Computed values

LDA run on SnGe2 [P-3m1], -1% biaxial strain in the (0001) plane finished: electronic DOS in a window of about ±0.2 eV centered on the Fermi energy = 0.033 states/eV per atom, E_strain = 2.295 meV per atom, ⟨σ∥⟩ (tension positive) = -1.474 GPa
r2SCAN run on ScTi2N3 [P-3m1] finished: electronic DOS in a window of about ±0.2 eV centered on the Fermi energy = 0.320 states/eV per atom, direction-averaged Drude plasma frequency = 5.098 eV, in-plane Drude plasma frequency = 5.627 eV, unscreened plasma frequency along c = 3.828 eV, bulk resistivity × MFP, directional mean = 11.51 10⁻¹⁶ Ω m², resistivity–mean free path product in the basal plane = 9.509 10⁻¹⁶ Ω m²
PBEsol run on Au2Pd2In [C2/m], on the lattice of Au2Cu2In finished: electronic DOS in a window of about ±0.2 eV centered on the Fermi energy = 0.351 states/eV per atom, bulk resistivity × MFP, directional mean = 8.611 10⁻¹⁶ Ω m²
LDA run on Ba2MgAu [P3m1] finished: electronic DOS in a window of about ±0.2 eV centered on the Fermi energy = 1.093 states/eV per atom